Computed values

## MnCaGe [P4/nmm]
r²SCAN results
formation energy from the elements: -0.62 eV atom⁻¹